Computed values

With HSE06-D3(BJ)//r²SCAN+rVV10, we obtain for the etch step *HfF4 + *O + HF(g) + HF(g) → *HfF4-F + *O-H + HF(g) (HF splitting its H-F bond over HfF4 and O, with a second HF as the proton's relay) on a-HfO2 with 6.7 F/nm² (seven-coordinate hafnium site, initial bond distances 1.96, 2.03, 2.03 Å to oxygen and 2.16, 2.18, 2.25, 2.43 Å to fluorine, 1.19 nm² cell) (remark: not checked against measurements; one patch of a glass that a learned potential made; one site of one small amorphous model; other bonds change too; the product isn't quite the equation's; the surface is metastable, as it has a lower form) a reaction energy from the separated reactants to the separated products of -1.18 eV, a reaction energy from the separated reactants to the adsorbed products, before desorption of -1.56 eV and a desorption energy of the volatile product of 0.38 eV.